First-principles data

| Crystal | System | Method | Remark | E_a(molecular desorption, 250 °C) in the Arrhenius rate law [eV] | log10 of the first-order rate constant for molecular desorption in s⁻¹ at 150 °C | log10 of the first-order rate constant for molecular desorption in s⁻¹ at 250 °C | log10 of the first-order rate constant for molecular desorption in s⁻¹ at 350 °C |
|---|---|---|---|---|---|---|---|
| OH-terminated amorphous HfO₂ (6.7 OH nm⁻²) | HfCl4 adsorbed on a full inhibitor layer of CF3C2H4SH (bound by CF3C2H4SH + OH* → C3H4SF3* + H2O; 3.3 per nm²), less one molecule per cell,, cell footprint 1.19 nm² | transition-state theory on rev-vdW-DF2//r2SCAN+rVV10 | not checked against measurements; one patch of a glass that a learned potential made; with estimated vibrations | 1.29 | 1.9 | 4.8 | 6.8 |